Computed values

- Ca4Zn2As2BiSb in Cm: PET-OMAD-S+D3(BJ) (machine-learned potential) cell volume per atom 24 Å^3/atom
- BaSrGa2F10 (barium strontium gallium fluoride) in Imm2: PET-MAD-S 1.6+D3(BJ) (machine-learned potential) (remark: without LO-TO splitting) highest-frequency Γ mode without LO–TO splitting 641 cm^-1